Calculated properties

| Formula | Space group | Case | Functional | Remark | Result |
|---|---|---|---|---|---|
| Mo2WS5Te | P3m1 | neutral W-on-Te antisite, 36 atoms per supercell, pure elements as reference | rVV10 | - | energy of formation 3.99 eV |
| CrB-type HfAl | Cmcm | (110) surface, 6.2 Å film | r2SCAN | - | mean nearest-neighbour distance 2.727 Å; vertical distance between the film's topmost and bottommost nuclei 4.662 Å; shortest interatomic distance 2.638 Å |
| CaAu2GaAl | - | (100) film, about 8 Å thick, with Mg for the outermost Al | MS-B86bl | - | N(E) within ~0.2 eV of E_F 0.555 states/eV per atom |
| Cr2ScTe4 | C2/m | (110)-oriented surface, 11.3 Å thick | HSE06 | - | magnetic moment per atom 1.00 μB/atom |
| W2ZnMgN4 | Imm2 | - | PET-OMAD-S (machine-learned potential) | - | heat of formation -0.77 eV atom⁻¹ |
| Hg3SnSe4 | I-42m | - | r2SCAN | doubtful: the gap is so narrow that the bands may be inverted | electron effective mass m* 0.24 mₑ |
| Ag3CuAl3 | I4mm | (110) surface, 6.3 Å film | HSE06 | - | electron work function 4.38 eV |
| Cd2MgO3 | Cmc21 | (100)-oriented surface, 10.5 Å thick | HSE06 | - | surface energy σ 0.90 J/m² |
| GaPt2Mg | P63/mmc | neutral C in an interstitial position, supercell size: 32 atoms | r2SCAN | - | N(E) within ~0.4 eV of E_F 0.302 states/eV per atom |
| NiK2F6 | Fm-3m | - | r2SCAN+rVV10 | - | calculated direct gap E_g,dir 2.494 eV |
| TaTiC | R3m | neutral Ti-on-Ta antisite (site 1 of 2), 24 atoms per supercell, pure elements as reference | HSE06 | doubtful: it includes the strain energy of another functional's geometry | energy of formation -0.27 eV |
| PbFrF3 | Pm-3m | In dopant on a Pb site, substituted fraction x = 1/7 | r2SCAN | - | unit-cell parameter a 4.819 Å; doped-site bond distance d_avg, averaged over the 6 nearest neighbours 2.281 Å; volumetric strain based on volume per atom -2.140 % |